MgAlGaSnAs$_{4}$ in I$\bar{4}$, No. 82 by r2SCAN => enthalpy of formation -0.46 eV per atom
TiMoN$_{2}$ in Pmmn, No. 59 by PET-OMat-S (machine-learned potential) => enthalpy of formation -1.06 eV per atom
CaCdYZn in P4mm, No. 99 by LDA => enthalpy of formation -0.35 eV per atom
Ag$_{2}$Cu in P4/nmm, No. 129 by WC => enthalpy of formation 0.05 eV per atom
InAl$_{3}$N$_{2}$P$_{2}$ in Cm, No. 8 by r2SCAN => enthalpy of formation -0.58 eV per atom
Cd$_{3}$In$_{2}$GaBi$_{3}$S$_{3}$ in Cm, No. 8 by BEEF-vdW (remark: doubtful: it includes the strain energy of another functional's geometry) => enthalpy of formation -0.25 eV per atom
TiIrAl$_{5}$ in P4/mmm, No. 123 by r2SCAN => enthalpy of formation -0.61 eV per atom
MgSO$_{4}$ in I$\bar{4}$, No. 82 by RPA@r2SCAN => enthalpy of formation -2.07 eV per atom; vs expt.: MgSO4 (phase not stated): formation enthalpy -1278 kJ/mol (298 K)
Ta$_{3}$NbN$_{2}$ in P3m1, No. 156 by PBEsol => enthalpy of formation -0.94 eV per atom
Ga$_{5}$Al$_{3}$N$_{8}$ in P3m1, No. 156 by PBEsol => enthalpy of formation -0.91 eV per atom
Mg$_{3}$Y$_{6}$AlIn$_{2}$ in Immm, No. 71 by PET-OMat-S (machine-learned potential) => enthalpy of formation -0.34 eV per atom
CsLiAgCl$_{2}$I in P2$_{1}$, No. 4 by r2SCAN+D3(BJ)-ATM+SOC (remark: doubtful: it includes the strain energy of another functional's geometry) => enthalpy of formation -1.56 eV per atom
Cd$_{2}$CuInSe$_{4}$ in Cm, No. 8 by PBEsol => enthalpy of formation -0.46 eV per atom
LaW$_{2}$Si$_{2}$C in P4/mmm, No. 123 by OFR2 => enthalpy of formation -0.45 eV per atom
Hf2TaNbC4 in Pmm2 by LDA => enthalpy of formation -0.87 eV per atom
Sb$_{3}$AsNb$_{4}$O$_{16}$ in P1, No. 1 by HSE06 => enthalpy of formation -2.11 eV per atom